First-principles data

- polar orthorhombic hafnium oxide (Pca21, #29), scandium substituting for hafnium neighboring silicon substituting for hafnium (ScHf–SiHf), charge -2, spin 1/2, about C1 symmetry, nucleus: O with 1 Si at 1.69 Å, 1 Sc at 2.13 Å and 1 Hf at 2.17 Å, 1.69 Å from the atom with the most spin: r²SCAN on HSE06 geometries (remark: the electron may be partly the host's own; the sign means little, as η is near 1) nuclear quadrupole coupling constant of ¹⁷O -2.93 MHz
- HfSiO4 (I41/amd), Co on Hf's site, charge -2, spin 3/2, about Cs symmetry, nucleus: O with 1 Si at 1.60 Å, 1 Co at 2.05 Å and 1 Hf at 2.16 Å, 2.05 Å from the atom with the most spin: PBEsol on HSE06 geometries (remark: the sign means little, as η is near 1) nuclear quadrupole coupling constant of ¹⁷O 2.70 MHz
- sapphire (alumina), calcium substituting for aluminum neighboring zirconium substituting for aluminum (CaAl–ZrAl), charge -1, spin 1/2, about C3 symmetry, nucleus: O with 4 Al at 1.83 to 1.99 Å, 4.36 Å from the atom with the most spin, mean of 3 alike: r²SCAN on HSE06 geometries nuclear quadrupole coupling constant of ¹⁷O 2.04 MHz, spin density integrated over the atom's Voronoi cell 0.001 electrons
- monoclinic zirconia (P21/c, #14), nickel substituting for zirconium (NiZr), charge -2, spin 1, about C1 symmetry, nucleus: O with 3 Zr at 2.10 to 2.22 Å and 1 Ni at 2.27 Å, 2.27 Å from the atom with the most spin: r²SCAN on HSE06 geometries nuclear quadrupole coupling constant of ¹⁷O -0.68 MHz, spin density integrated over the atom's Voronoi cell 0.032 electrons
- HfZrO4 (HZO) (Pc, #7), gallium substituting for hafnium neighboring nitrogen substituting for oxygen (GaHf–NO), polar orthorhombic phase, Hf and Zr in alternate (001) planes, charge -1, spin 1/2, on the O site with 2 Hf and 1 Zr at a mean 2.11 Å, about C1 symmetry, nucleus: O with 2 Hf at 2.03 to 2.16 Å and 1 Zr at 2.16 Å, 2.68 Å from the atom with the most spin: r²SCAN on HSE06 geometries (remark: this charge is never the stable one) nuclear quadrupole coupling constant of ¹⁷O 1.45 MHz, spin density integrated over the atom's Voronoi cell 0.049 electrons
- rock-salt magnesium oxide, gallium substituting for magnesium neighboring gallium substituting for magnesium (GaMg–GaMg), charge +1, spin 1/2, about C2v symmetry, nucleus: O with 1 Ga at 2.07 Å and 5 Mg at 2.09 to 2.13 Å, 2.07 Å from the atom with the most spin, mean of 2 alike: r²SCAN on HSE06 geometries (remark: this charge is never the stable one) nuclear quadrupole coupling constant of ¹⁷O -1.76 MHz, spin density integrated over the atom's Voronoi cell 0.066 electrons
- wurtzite zinc oxide, nickel substituting for zinc (NiZn), charge 0, spin 1, about Cs symmetry, nucleus: O with 1 Ni at 1.97 Å and 3 Zn at 1.97 to 1.98 Å, 1.97 Å from the atom with the most spin: r²SCAN on HSE06 geometries nuclear quadrupole coupling constant of ¹⁷O -0.50 MHz, spin density integrated over the atom's Voronoi cell 0.069 electrons
- hexagonal lanthanum oxide (P-3m1, #164), aluminum substituting for lanthanum neighboring germanium substituting for lanthanum (AlLa–GeLa), charge 0, spin 1/2, about C1 symmetry, nucleus: O with 5 La at 2.46 to 2.87 Å, 2.96 Å from the atom with the most spin: r²SCAN on HSE06 geometries (remark: this charge is never the stable one) nuclear quadrupole coupling constant of ¹⁷O 0.79 MHz, spin density integrated over the atom's Voronoi cell 0.056 electrons
- rutile TiO2 (P42/mnm), Co on Ti's site, charge 0, spin 1/2, about C1 symmetry, nucleus: O with 3 Ti at 1.92 to 2.01 Å, 4.05 Å from the atom with the most spin: DD-PBE0 on HSE06 geometries (remark: a lower, rearranged state exists; the sign means little, as η is near 1) nuclear quadrupole coupling constant of ¹⁷O 1.44 MHz
- β-gallium oxide (C2/m, #12), calcium substituting for gallium neighboring a gallium interstitial (Ca(Ga)–Ga(i)), charge +1, spin 1/2, on the Ga site with 6 O at a mean 2.00 Å, about C1 symmetry, nucleus: O with 4 Ga at 1.89 to 2.11 Å, 1.89 Å from the atom with the most spin: r²SCAN on HSE06 geometries (remark: this charge is never the stable one) nuclear quadrupole coupling constant of ¹⁷O 1.82 MHz, spin density integrated over the atom's Voronoi cell 0.064 electrons